First-principles data

crystal	system	theory	remark	result
aluminum nitride	complex of a nitrogen vacancy and scandium substituting for aluminum (VN–ScAl), charge -2, spin 1/2, about C1 symmetry, nucleus: N with 4 Al at 1.86 to 1.97 Å, 3.53 Å from the atom with the most spin	r2SCAN on HSE06 geometries	in a test radical the isotropic part was over 25% off the all-electron value	isotropic ¹⁴N hyperfine coupling a 28.8 MHz; axial ¹⁴N hyperfine coupling b (A∥ = a + 2b) 2.40 MHz
cubic boron nitride	chromium substituting for boron (CrB), charge -1, spin 2, about Cs symmetry, nucleus: N with 3 B at 1.50 to 1.51 Å and 1 Cr at 1.84 Å, 1.84 Å from the atom with the most spin	r2SCAN on HSE06 geometries	in a test radical the isotropic part was over 25% off the all-electron value	isotropic ¹⁴N hyperfine coupling a -2.42 MHz; axial ¹⁴N hyperfine coupling b (A∥ = a + 2b) -0.46 MHz
gallium nitride	calcium substituting for gallium (CaGa), charge +1, spin 1, about Cs symmetry, nucleus: N with 3 Ga at 1.96 to 1.98 Å and 1 Ca at 2.26 Å, with the most spin, mean of 2 alike	DFT-HSE06	-	isotropic ¹⁴N hyperfine coupling a 13.4 MHz; axial ¹⁴N hyperfine coupling b (A∥ = a + 2b) 17.6 MHz; quadrupole coupling eQVzz/h of ¹⁴N 3.94 MHz; field-gradient asymmetry η 0.02; net spin on the atom (in its Voronoi cell) 0.746 electrons; net s spin on the atom (in its PAW sphere) 0.019 electrons